Calculated properties

Sr2AuHgGeAs in Pmma was studied in r²SCAN+rVV10, where its ΔEf equals -0.8 eV atom⁻¹.